TiSr6O8 (Fm-3m, cubic), N substituting for O (N_O), Wyck. 24e, frac. coords 0.2 0 0, defect's lowest-energy growth limit; r2SCAN with HSE06 band edges (remark: further charges may be stable); formation energy with Fermi level at valence band top (charge +1): 0.51 eV